Calculated properties

Formula; Case; Theory; Remark; Isotropic ⁷³Ge hyperfine constant [MHz]; b(⁷³Ge) (hyperfine tensor with A∥ = a + 2b) [MHz]
germanium (Ge); defect pair of the vacancy and the vacancy, at the measured lattice, charge -3, spin 1/2, about C1 symmetry, nucleus: Ge with 3 Ge at 2.49 to 2.52 Å, with the most spin; DD-PBE0 on HSE06 geometries; "probably depends on the cell's size; sensitive to the k-mesh; rough, as it's sensitive to the k-mesh; the isotropic part lacks core polarization"; -146; -4.48